Sr5As2Te2 [Cmcm], neutral vacant Te site, Te-rich conditions
functional: r²SCAN+rVV10
ΔEf: 4.31 eV

Be10Ge3Te16 [P-43n], neutral vacant Ge site, Ge-rich conditions
functional: r²SCAN+rVV10
ΔEf: 2.51 eV

VHfO3 [R-3], neutral vacant vanadium site, V-rich conditions
functional: r²SCAN+U
ΔEf: 1.97 eV

OsW6NbTa2 [P4/mmm], neutral vacant W site, W-rich conditions
functional: r2SCAN
ΔEf: 3.10 eV

stannite ZnAg2GeSe4, neutral vacant Ge site, Ge-rich conditions
functional: r²SCAN+rVV10
ΔEf: 2.79 eV

Ca3AsN [Pnma], neutral vacant N site, N-rich conditions
functional: r2SCAN
ΔEf: 3.71 eV

Cu2Al2Te3Se [C2], neutral Cu vacancy, Cu-rich
functional: r²SCAN+rVV10
ΔEf: 0.18 eV

Bi2SCl4 [P21/m], neutral vacant Bi site, Bi-rich conditions
functional: r²SCAN+rVV10
ΔEf: 3.31 eV